First-principles data

Task: estimate the r2SCAN result for an ordered alloy with P substituting for 1 of 8 As atoms in gallium monoarsenide (F-43m) (F-43m Ga8As7P cell, zero net charge, (111)[11-2] shear deformation with all other strains free to relax).
Answer: strain normal to the shear plane at 42% shear strain -1.5 %, strain normal to the shear plane at 45.5% shear strain -1.8 % and strain normal to the shear plane at 49% shear strain -2.2 %